Computed values

With RPBE, we obtain for LiNbO3 (space group R3c) (LiNbO3-type structure, in shear on (0001) along [-1100], other stresses relaxed) (remark: the same calculation in r2SCAN missed its lab check; the structure may change to another form before the highest stress) an ideal shear strength (first peak of the true stress) of 5.07 GPa. Calculations on Ta in place of one Si atom 0.4 Å below the Si-terminated TaSi2(10-12) surface with RPBE on rescaled rev-vdW-DF2 geometries (remark: the same calculation in rev-vdW-DF2 missed its lab check on pure metals) yield a substitution energy (Ta taken from solid Ta, Si returned to solid Si) of 1.86 eV and a segregation energy (from the like site 4.2 Å deep, negative if this site is favored) of 0.09 eV. Calculations on gaseous ZnCl(NH2)⁻ (doublet, anion of: amidochlorozinc) with ωB97X-D3(BJ) yield a zero-point energy of 0.675 eV, a lowest harmonic wavenumber of 109 cm-1 and a highest harmonic wavenumber of 3603 cm-1. With r2SCAN on r2SCAN+rVV10 geometries, we obtain for a free-standing cubic (P-43m) HfO2(111) slab with 5 cation layers (at -1.5% biaxial strain, bare, held to its symmetry) (remark: not checked against measurements) an energy of the equally strained crystal that it was cut from relative to the bulk monoclinic (P21/c) phase without strain of 191.8 meV per cation.